First-principles data

HISS+SOC predicts that the (001) surface of In2HfCl2Br4 (C2/m) (6.0 Å film) has an ionization energy of 7.3 eV. SG4 predicts that Se substituting for Pb in pyrite-type PbO2 (Pa-3) (1 in 8) has a calculated gap between filled and empty levels of 0.000 eV.